Simulation summary

Within B3PW91, wurtzite AlP (P63mc) (at 2 GPa) is found to have a calculated band gap of 3.3 eV. Measurements on AlP (F-43m) at ambient pressure find a band gap of 2.52 eV (0 K, indirect). ScP2S4I (P4/mmm) (at 3 GPa) was studied in SCAN, where its calculated band gap equals 0.0 eV. CdZn3S2Te2 (Cmm2) was studied in HSE06@PBE, where its calculated band gap equals 1.5 eV. SnSi3O8 (P-4m2) (at a pressure of 6 GPa) was studied in SCAN, where its calculated band gap equals 4.3 eV. Na2SO (P-6m2) (at 5 GPa) was studied in HSE06@PBE, where its calculated band gap equals 2.3 eV. WSeTe (P-6m2) was studied in r2SCAN, where its calculated band gap equals 0.7 eV. NiCoPt2 (Cmmm) ((010) plane strained biaxially by +1%) was studied in PBEsol, where its calculated band gap equals 0.0 eV. spinel Co3O4 was studied in HSEsol, where its calculated band gap equals 3.0 eV. Within HSEsol, Pb4ZrO6 (R-3c) is found to have a calculated band gap of 2.3 eV. Mo4S5SeTe2 (Cm) ((100) plane strained biaxially by -1.5%) was studied in PBE, where its calculated band gap equals 0.6 eV. InScAl2N4 (P3m1) (at a pressure of 6 GPa) was studied in HSE06, where its calculated band gap equals 2.8 eV. Within PBE+D3(BJ), SiC (P3m1) ((10-10) in-plane biaxial strain of +3%, no out-of-plane cell relaxation) is found to have a calculated band gap of 1.7 eV. In experiments on unstrained SiC (4H, P63mc), the band gap is 3.3 eV (indirect).